Calculated properties

YAgSi (P-62m) (r2SCAN structure) was studied in r2SCAN + Boltzmann transport with a constant relaxation time (remark: this method missed its lab check on Hall coefficients for a constant mean free path; so anisotropic that a polycrystal's value can lie far from the mean), where its low-field ordinary Hall constant at 295 K for a field applied along the a direction (positive if hole-like) equals -53.8 ×10⁻¹⁰ m³/C, its normal Hall coefficient at 295 K in a weak magnetic field parallel to c (negative for n-type conduction) equals 83.3 ×10⁻¹⁰ m³/C and its direction-averaged ordinary low-field Hall coefficient R_H at 295 K (negative for electrons) equals -8.08 ×10⁻¹⁰ m³/C.

Within r2SCAN + spin-orbit coupling + Boltzmann transport with a constant mean free path, Li2Pd3B (#212) (structure optimized with r2SCAN) (remark: the same calculation in r2SCAN missed its lab check) is found to have an ordinary R_H at 295 K (low-field limit, negative if electron-like) of -6.43 ×10⁻¹⁰ m³/C.

PtSbSe (P213) (r2SCAN structure) was studied in PBEsol + Boltzmann transport with a constant mean free path (remark: the same calculation in r2SCAN missed its lab check; the mean Hall coefficient's sign depends on the scattering that is assumed), where its ordinary R_H at 295 K (low-field limit, negative if electron-like) equals 1.69 ×10⁻¹⁰ m³/C.

CrB-type CaSi (Cmcm) (axes c < a < b) was studied in RPBE + Boltzmann transport with electron-phonon scattering (remark: the same calculation in r2SCAN missed its lab check on Hall coefficients for a constant mean free path; so anisotropic that a polycrystal's value can lie far from the mean), where its low-field ordinary Hall constant at 295 K for a field applied along the a direction (positive if hole-like) equals -12.1 ×10⁻¹⁰ m³/C, its low-field ordinary Hall constant at 295 K for a field applied along the b direction (positive if hole-like) equals 7.82 ×10⁻¹⁰ m³/C, its normal Hall coefficient at 295 K in a weak magnetic field parallel to c (negative for n-type conduction) equals -0.060 ×10⁻¹⁰ m³/C, its direction-averaged ordinary low-field Hall coefficient R_H at 295 K (negative for electrons) equals -1.44 ×10⁻¹⁰ m³/C and its μ_Hall (295 K, e-ph scattering only, from direction-averaged quantities) equals 4.0 cm2/V·s.

Within HSE06 + Boltzmann transport with a constant mean free path, C49 ZrSi2 (r2SCAN-relaxed structure, c < a < b) (remark: the same calculation in r2SCAN missed its lab check; a component's sign depends on the scattering that is assumed; so anisotropic that a polycrystal's value can lie far from the mean) is found to have a low-field ordinary Hall constant at 295 K for a field applied along the a direction (positive if hole-like) of -18.4 ×10⁻¹⁰ m³/C, a low-field ordinary Hall constant at 295 K for a field applied along the b direction (positive if hole-like) of -5.31 ×10⁻¹⁰ m³/C, a normal Hall coefficient at 295 K in a weak magnetic field parallel to c (negative for n-type conduction) of -20.3 ×10⁻¹⁰ m³/C and a direction-averaged ordinary low-field Hall coefficient R_H at 295 K (negative for electrons) of -14.7 ×10⁻¹⁰ m³/C.

Within r2SCAN + Boltzmann transport with a constant relaxation time, SrPd2Si2 (#139) (structure optimized with r2SCAN) (remark: this method missed its lab check on Hall coefficients for a constant mean free path; a component's sign depends on the scattering that is assumed) is found to have a low-field ordinary Hall constant at 295 K for a field applied along the a direction (positive if hole-like) of 1.11 ×10⁻¹⁰ m³/C, a normal Hall coefficient at 295 K in a weak magnetic field parallel to c (negative for n-type conduction) of -0.497 ×10⁻¹⁰ m³/C and a direction-averaged ordinary low-field Hall coefficient R_H at 295 K (negative for electrons) of 0.578 ×10⁻¹⁰ m³/C.

Within PBEsol + Boltzmann transport with electron-phonon scattering, Li2AuGe (#216) (remark: the same calculation in r2SCAN missed its lab check on Hall coefficients for a constant mean free path) is found to have an ordinary R_H at 295 K (low-field limit, negative if electron-like) of 1.86 ×10⁻¹⁰ m³/C and a lattice-scattering-limited Hall mobility at 295 K of 16 cm2/V·s.

Within LAK + Boltzmann transport with a constant mean free path, Pt13In9 (C2/m) (r2SCAN structure, axes b < c < a) (remark: the same calculation in r2SCAN missed its lab check; the mean Hall coefficient's sign depends on the scattering that is assumed) is found to have a direction-averaged ordinary low-field Hall coefficient R_H at 295 K (negative for electrons) of -2.00 ×10⁻¹⁰ m³/C.

Within LAK + Boltzmann transport with a constant mean free path, SrPdGa3 (Cmcm) (r2SCAN structure, axes c < a < b) (remark: the same calculation in r2SCAN missed its lab check; a component's sign depends on the scattering that is assumed) is found to have a low-field ordinary Hall constant at 295 K for a field applied along the a direction (positive if hole-like) of -0.145 ×10⁻¹⁰ m³/C, a low-field ordinary Hall constant at 295 K for a field applied along the b direction (positive if hole-like) of 1.98 ×10⁻¹⁰ m³/C, a normal Hall coefficient at 295 K in a weak magnetic field parallel to c (negative for n-type conduction) of -5.90 ×10⁻¹⁰ m³/C and a direction-averaged ordinary low-field Hall coefficient R_H at 295 K (negative for electrons) of -1.36 ×10⁻¹⁰ m³/C.

Within PBEsol + Boltzmann transport with a constant mean free path, Hf2PdSb3 (#115) (structure optimized with r2SCAN) (remark: the same calculation in r2SCAN missed its lab check; so anisotropic that a polycrystal's value can lie far from the mean) is found to have a low-field ordinary Hall constant at 295 K for a field applied along the a direction (positive if hole-like) of 8.64 ×10⁻¹⁰ m³/C, a normal Hall coefficient at 295 K in a weak magnetic field parallel to c (negative for n-type conduction) of -1.69 ×10⁻¹⁰ m³/C and a direction-averaged ordinary low-field Hall coefficient R_H at 295 K (negative for electrons) of 5.20 ×10⁻¹⁰ m³/C.

BaAg2 (#191) was studied in r2SCAN + Boltzmann transport with electron-phonon scattering (remark: this method missed its lab check on Hall coefficients for a constant mean free path), where its low-field ordinary Hall constant at 295 K for a field applied along the a direction (positive if hole-like) equals -5.71 ×10⁻¹⁰ m³/C, its normal Hall coefficient at 295 K in a weak magnetic field parallel to c (negative for n-type conduction) equals -7.23 ×10⁻¹⁰ m³/C, its direction-averaged ordinary low-field Hall coefficient R_H at 295 K (negative for electrons) equals -6.22 ×10⁻¹⁰ m³/C and its μ_Hall (295 K, e-ph scattering only, from direction-averaged quantities) equals 45 cm2/V·s.

La3Ru8B6 (Fmmm) (r2SCAN structure, axes a < b < c) was studied in PBEsol + Boltzmann transport with a constant relaxation time (remark: the same calculation in r2SCAN missed its lab check on Hall coefficients for a constant mean free path; a component's sign depends on the scattering that is assumed), where its low-field ordinary Hall constant at 295 K for a field applied along the a direction (positive if hole-like) equals 1.71 ×10⁻¹⁰ m³/C, its low-field ordinary Hall constant at 295 K for a field applied along the b direction (positive if hole-like) equals 2.44 ×10⁻¹⁰ m³/C, its normal Hall coefficient at 295 K in a weak magnetic field parallel to c (negative for n-type conduction) equals -2.21 ×10⁻¹⁰ m³/C and its direction-averaged ordinary low-field Hall coefficient R_H at 295 K (negative for electrons) equals 0.649 ×10⁻¹⁰ m³/C.

Within r2SCAN + Boltzmann transport with a constant relaxation time, Pt5HgP (P4/mmm) (r2SCAN structure) (remark: this method missed its lab check on Hall coefficients for a constant mean free path; a component's sign depends on the scattering that is assumed) is found to have a low-field ordinary Hall constant at 295 K for a field applied along the a direction (positive if hole-like) of 1.01 ×10⁻¹⁰ m³/C, a normal Hall coefficient at 295 K in a weak magnetic field parallel to c (negative for n-type conduction) of -0.658 ×10⁻¹⁰ m³/C and a direction-averaged ordinary low-field Hall coefficient R_H at 295 K (negative for electrons) of 0.451 ×10⁻¹⁰ m³/C.

CaAu2 (Imma) (r2SCAN structure, axes a < b < c) was studied in PBEsol + Boltzmann transport with a constant relaxation time (remark: the same calculation in r2SCAN missed its lab check on Hall coefficients for a constant mean free path), where its low-field ordinary Hall constant at 295 K for a field applied along the a direction (positive if hole-like) equals -4.22 ×10⁻¹⁰ m³/C, its low-field ordinary Hall constant at 295 K for a field applied along the b direction (positive if hole-like) equals -1.61 ×10⁻¹⁰ m³/C, its normal Hall coefficient at 295 K in a weak magnetic field parallel to c (negative for n-type conduction) equals -2.27 ×10⁻¹⁰ m³/C and its direction-averaged ordinary low-field Hall coefficient R_H at 295 K (negative for electrons) equals -2.70 ×10⁻¹⁰ m³/C.

Within HSE06 + Boltzmann transport with a constant mean free path, Heusler Cu2HfAl (Fm-3m) (r2SCAN structure) (remark: the same calculation in r2SCAN missed its lab check) is found to have an ordinary R_H at 295 K (low-field limit, negative if electron-like) of -2.06 ×10⁻¹⁰ m³/C.

Zr3Ga5 (Cmcm) (r2SCAN structure, axes b < a < c) was studied in HSE06 + Boltzmann transport with a constant relaxation time (remark: the same calculation in r2SCAN missed its lab check on Hall coefficients for a constant mean free path), where its low-field ordinary Hall constant at 295 K for a field applied along the a direction (positive if hole-like) equals 6.70 ×10⁻¹⁰ m³/C, its low-field ordinary Hall constant at 295 K for a field applied along the b direction (positive if hole-like) equals 4.06 ×10⁻¹⁰ m³/C, its normal Hall coefficient at 295 K in a weak magnetic field parallel to c (negative for n-type conduction) equals 4.15 ×10⁻¹⁰ m³/C and its direction-averaged ordinary low-field Hall coefficient R_H at 295 K (negative for electrons) equals 4.97 ×10⁻¹⁰ m³/C.

Within LAK + Boltzmann transport with a constant mean free path, Na2Au (#140) (structure optimized with r2SCAN) (remark: the same calculation in r2SCAN missed its lab check; a component's sign depends on the scattering that is assumed; so anisotropic that a polycrystal's value can lie far from the mean) is found to have a low-field ordinary Hall constant at 295 K for a field applied along the a direction (positive if hole-like) of -2.08 ×10⁻¹⁰ m³/C, a normal Hall coefficient at 295 K in a weak magnetic field parallel to c (negative for n-type conduction) of -1.79 ×10⁻¹⁰ m³/C and a direction-averaged ordinary low-field Hall coefficient R_H at 295 K (negative for electrons) of -1.98 ×10⁻¹⁰ m³/C.

orthorhombic Ta2NiSe5 (r²SCAN geometry, a < b < c setting) was studied in PBEsol + Boltzmann transport with a constant relaxation time (remark: the same calculation in r2SCAN missed its lab check on Hall coefficients for a constant mean free path; without dispersion, so weakly bound layers or chains may lie too far apart; the mean Hall coefficient's sign depends on the scattering that is assumed; so anisotropic that a polycrystal's value can lie far from the mean), where its low-field ordinary Hall constant at 295 K for a field applied along the a direction (positive if hole-like) equals -68.1 ×10⁻¹⁰ m³/C, its low-field ordinary Hall constant at 295 K for a field applied along the b direction (positive if hole-like) equals 46.1 ×10⁻¹⁰ m³/C, its normal Hall coefficient at 295 K in a weak magnetic field parallel to c (negative for n-type conduction) equals 7.75 ×10⁻¹⁰ m³/C and its direction-averaged ordinary low-field Hall coefficient R_H at 295 K (negative for electrons) equals -4.74 ×10⁻¹⁰ m³/C.

InTaS2 (#187) (structure optimized with r2SCAN) was studied in HSE06 + Boltzmann transport with a constant relaxation time (remark: the same calculation in r2SCAN missed its lab check on Hall coefficients for a constant mean free path; a component's sign depends on the scattering that is assumed; so anisotropic that a polycrystal's value can lie far from the mean), where its low-field ordinary Hall constant at 295 K for a field applied along the a direction (positive if hole-like) equals 3.70 ×10⁻¹⁰ m³/C, its normal Hall coefficient at 295 K in a weak magnetic field parallel to c (negative for n-type conduction) equals 0.145 ×10⁻¹⁰ m³/C and its direction-averaged ordinary low-field Hall coefficient R_H at 295 K (negative for electrons) equals 2.52 ×10⁻¹⁰ m³/C.

Within r2SCAN + spin-orbit coupling + Boltzmann transport with a constant relaxation time, antifluorite Rh2P (structure optimized with r2SCAN) (remark: the same calculation in r2SCAN missed its lab check on Hall coefficients for a constant mean free path) is found to have an ordinary R_H at 295 K (low-field limit, negative if electron-like) of 1.91 ×10⁻¹⁰ m³/C.

LaRu3B2 (P6/mmm) (r2SCAN structure) was studied in r2SCAN + Boltzmann transport with a constant mean free path (remark: this method missed its lab check; the bands' parts of the mean Hall coefficient nearly cancel, so unequal scattering could change even its sign), where its low-field ordinary Hall constant at 295 K for a field applied along the a direction (positive if hole-like) equals 0.906 ×10⁻¹⁰ m³/C, its normal Hall coefficient at 295 K in a weak magnetic field parallel to c (negative for n-type conduction) equals 0.490 ×10⁻¹⁰ m³/C and its direction-averaged ordinary low-field Hall coefficient R_H at 295 K (negative for electrons) equals 0.767 ×10⁻¹⁰ m³/C.

Within HSE06 + Boltzmann transport with a constant mean free path, Sc3Ni4Si4 (Immm) (r2SCAN structure, axes a < b < c) (remark: the same calculation in r2SCAN missed its lab check; a component's sign depends on the scattering that is assumed) is found to have a low-field ordinary Hall constant at 295 K for a field applied along the a direction (positive if hole-like) of 4.84 ×10⁻¹⁰ m³/C, a low-field ordinary Hall constant at 295 K for a field applied along the b direction (positive if hole-like) of 4.10 ×10⁻¹⁰ m³/C, a normal Hall coefficient at 295 K in a weak magnetic field parallel to c (negative for n-type conduction) of -0.159 ×10⁻¹⁰ m³/C and a direction-averaged ordinary low-field Hall coefficient R_H at 295 K (negative for electrons) of 2.93 ×10⁻¹⁰ m³/C.

LaRu2Al2B (#123) (structure optimized with r2SCAN) was studied in HSE06 + Boltzmann transport with a constant relaxation time (remark: the same calculation in r2SCAN missed its lab check on Hall coefficients for a constant mean free path), where its low-field ordinary Hall constant at 295 K for a field applied along the a direction (positive if hole-like) equals 7.20 ×10⁻¹⁰ m³/C, its normal Hall coefficient at 295 K in a weak magnetic field parallel to c (negative for n-type conduction) equals 0.467 ×10⁻¹⁰ m³/C and its direction-averaged ordinary low-field Hall coefficient R_H at 295 K (negative for electrons) equals 4.96 ×10⁻¹⁰ m³/C.

BaNi2Ge2 (#139) (structure optimized with r2SCAN) was studied in PBEsol + Boltzmann transport with a constant mean free path (remark: the same calculation in r2SCAN missed its lab check; so anisotropic that a polycrystal's value can lie far from the mean), where its low-field ordinary Hall constant at 295 K for a field applied along the a direction (positive if hole-like) equals 0.572 ×10⁻¹⁰ m³/C, its normal Hall coefficient at 295 K in a weak magnetic field parallel to c (negative for n-type conduction) equals -0.161 ×10⁻¹⁰ m³/C and its direction-averaged ordinary low-field Hall coefficient R_H at 295 K (negative for electrons) equals 0.328 ×10⁻¹⁰ m³/C.